Simulation summary

Formula	Space group	Case	Functional	Remark	Result
In7AlP8	Fmm2	neutral P-on-In antisite (site 1 of 3), 32-atom cell, from the pure elements	TM	doubtful: it includes the strain energy of another functional's geometry	E_f 2.44 eV
LiMgCl2Br	P21/m	(100) surface, 12.5 Å film	DFT-PBEsol	-	surface formation energy 0.22 J/m²
Cd2MgSe3	Cm, No. 8	substitutional P on the Se site (P_Se) (site 2 of 6), 1 in 12	r2SCAN+rVV10	doubtful: it includes the strain energy of another functional's geometry	energy of substitution 2.47 eV
Al5CoIr4 (101)	P4/mmm, No. 123	11.6 Å film	DFT-HSE06	-	theoretical energy band gap 0.00 eV